DFT results

- SrMgZn, (001) thin film, about 8 Å thick (on the ordered crystal's own axes), with Ba for the outermost Sr: DFT (LDA) electronic DOS in a window of about ±0.2 eV centered on the Fermi energy 0.788 states/eV per atom
- HfPtAl [P-62m], (10-10) surface, 18.4 Å film: DFT-r2SCAN electronic DOS in a window of about ±0.2 eV centered on the Fermi energy 0.430 states/eV per atom